Simulation summary

We ran LDA on a freestanding sheet of 2H-WTe2 (number of layers: 2) and found that its ionization energy is 4.86 eV.

When the rhombohedral Bi1 Se2 Tl1 (11-20) surface in R-3m (film thickness 10.8 Å) is calculated with PBE, the ionization energy is 4.37 eV.

We ran PBE on the monoclinic ordered GeS0.2Te0.8 (010) surface in Cm (film thickness 4.1 Å) and found that its ionization energy is 4.45 eV.

When the (0001) surface of β-Si3N4 in P63/m (4.4 Å film) is calculated with PBE, the ionization energy is 5.84 eV.

When the monoclinic Ge3 S1 Se1 Te1 (010) surface in Cm (film thickness 4.0 Å) is calculated with HSE06, the ionization energy is 5.44 eV.

When the (11-20) surface of Sr2F3Cl in R3m (8.3 Å film) is calculated with PBEsol+D3(BJ), the ionization energy is 6.14 eV.

We ran r²SCAN+D3(BJ) on a freestanding sheet of 1T-SnSe2 in P-3m1 (number of layers: 3) and found that its ionization energy is 6.22 eV.

We ran PBEsol on the tetragonal ordered Sc0.5Al0.5N (001) surface in I4_1/amd (film thickness 8.4 Å) and found that its ionization energy is 3.84 eV.

We ran PBE+D3(BJ) on a freestanding sheet of monoclinic ordered Cd0.5Zn0.5Cl2 in C2/m (number of layers: 3) and found that its ionization energy is 7.79 eV.

We ran PBE on a freestanding sheet of Pt3 S2 Se4 and found that its ionization energy is 5.90 eV.

When the monoclinic Al1 N3 Sc1 Y1 (100) surface in C2/m (film thickness 9.6 Å) is calculated with PBE, the ionization energy is 3.18 eV.

When a freestanding sheet of monoclinic S4 Sn1 Ti1 in Cm (number of layers: 3) is calculated with r²SCAN+rVV10 (remark: doubtful), the ionization energy is 6.62 eV.

We ran PBE on the rhombohedral As3 Ga2 In3 P2 (11-20) surface in R3m (film thickness 4.2 Å) and found that its ionization energy is 5.31 eV.

We ran PBEsol on the (11-20) surface of MgZnO2 in P3m1 (9.8 Å film) and found that its ionization energy is 5.76 eV.

When a freestanding sheet of orthorhombic O1 Sn1 in Pmn2_1 (1 layer thick) is calculated with HSE06@PBE, the ionization energy is 6.03 eV. In the lab, O1 Sn1 (P4/nmm) shows an ionisation energy of 4.65 eV (film, p-type, measured in air, photoelectron spectroscopy in air).

We ran PBE on the tetragonal S2 Sn1 (110) surface in I-42d (film thickness 12.2 Å) and found that its ionization energy is 6.48 eV. Experimentally, S2 Sn1 (P-3m1) has an ionisation energy of 6.54 eV.